Calculations on HfO$_6$Pb$_2$Ti [Fm$\bar{3}$m, cubic] with PBEsol yield a formation energy per atom of -2.52 eV per atom.